Calculated properties

Formula	Space group	Case	Theory	Result
AlN	P6₃mc	wurtzite, uniaxial strain perpendicular to the (101̄0) plane, in-plane lattice parameters fixed	r²SCAN	separation of the aluminum–nitrogen neighbours most extended by the load at 0% applied tensile strain 1.887 Å; separation of the aluminum–nitrogen neighbours most extended by the load at 1.2% applied tensile strain 1.899 Å; separation of the aluminum–nitrogen neighbours most extended by the load at 3% applied tensile strain 1.917 Å; separation of the aluminum–nitrogen neighbours most extended by the load at 6% applied tensile strain 1.953 Å; separation of the aluminum–nitrogen neighbours most extended by the load at 9% applied tensile strain 1.994 Å; separation of the aluminum–nitrogen neighbours most extended by the load at 12% applied tensile strain 2.043 Å
GaN	P6₃mc	ordered substitutional alloy with Al occupying 1/6 of the Ga sites, WZ structure, P31m Ga₅AlN₆ cell, charge state q = 0, (101̄0)[1̄21̄0] shear loading, other σ_ij = 0	r²SCAN	bond distance r_Al–N (bond with the largest elongation, shear strain 17.5%) 1.930 Å; bond distance r_Al–N (bond with the largest elongation, shear strain 21%) 1.939 Å; bond distance r_Al–N (bond with the largest elongation, shear strain 24.5%) 1.949 Å; bond distance r_Al–N (bond with the largest elongation, shear strain 28%) 1.957 Å; bond distance r_Al–N (bond with the largest elongation, shear strain 31.5%) 1.964 Å